1. O interstitial defect in a low-density amorphous InGaZnO4 network (5.24 g cm⁻³), site relaxing to an O–O peroxide dimer in the 0 charge state, with neighbors Zn at 2.11 Å and In at 2.21 Å on one end, Ga at 1.90 Å and In at 2.25 Å on the other: DD-PBE0 (remark: a learned potential made the glass; not checked against measurements, and a related check on crystals missed; a single hole may be bound too weakly; one site in one model) (0/−1) thermodynamic transition level below the conduction band edge 1.28 eV, (−1/−2) thermodynamic transition level below the conduction band edge 1.67 eV, (0/−1) thermodynamic transition level above the valence band edge 2.32 eV, (−1/−2) thermodynamic transition level above the valence band edge 1.94 eV